DFT results

Compound	Space group	Method	Average volume per atom [Å3/atom]
Pr2Fe2O3Se2	I4/mmm	DFT-r2SCAN	16.7
rhombohedral Ga6AlP6Sb	R3m, #160	PET-MAD-S 1.6 (machine-learned potential)	21.4
rhombohedral nickel titanium trioxide	R-3, #148	rigid-ion Morse (force field)	10.5
monoclinic Ca5Cd2	C2/c, #15	DFT-PBEsol	33.4